Calculations on Ca2PdCu (space group Fm-3m) with HSE06 (remark: without LO-TO splitting) yield a highest Γ-point phonon frequency of 208 cm-1.
With SevenNet-0 (machine-learned potential), we obtain for NbMo2Si6 (space group C222) (+2% biaxial strain in (001), no Poisson relaxation) a ΔE vs. the undeformed cell of 12.53 meV per atom and a half-trace of the in-plane stress tensor (compression negative) of 6.776 GPa.
With MN12-SX, we obtain for Pd3Ag (space group Pm-3m) (remark: doubtful) a mean Fermi speed of 6.036 10⁵ m/s.
With PBEsol, we obtain for La4Se5S (space group Pm) (remark: without LO-TO splitting) a highest Γ-point phonon frequency of 280 cm-1.
With PET-OMat-S (machine-learned potential), we obtain for Sn3Ge2 (space group Imm2) (remark: without LO-TO splitting) a highest Γ-point phonon frequency of 219 cm-1.
With PBEsol, we obtain for HfCuSn (space group P6_3mc) ([1-100] axis strained uniaxially by -1%) a lowest optical phonon frequency at Γ (imaginary shown as negative) of 92.03 cm-1.
Calculations on Ba2BiSbO6 (space group R-3) with RPA@r²SCAN yield an E_f of -2.27 eV per atom.
With HSE06, we obtain for Na2ScO6Cl (space group R-3) a volume per atom of 9.9 Å^3/atom.
Calculations on LaTiAu2Zn (space group I-4m2) with PBEsol+DMFT yield a largest persistent d-electron local moment in the paramagnet of 0.521 μ_B, a maximum equal-time d-shell moment of 1.778 μ_B and a m*/m_band of 1.233.
With PBEsol, we obtain for W6IrAl (space group Pm-3) a VRH Poisson's ratio of 0.305, a longitudinal sound velocity v_l (polycrystalline) of 5.194 km s⁻¹, a polycrystalline transverse sound velocity of 2.752 km s⁻¹ and a Θ_D (elastic) of 368.9 K.
Calculations on Hf3CP2 (space group Immm) with HSE06 yield a lowest optical phonon frequency at Γ (imaginary shown as negative) of 88.18 cm-1.
With HSE06, we obtain for Ta4Mo3Pt (space group Pmmm) a calculated E_g of 0.00 eV.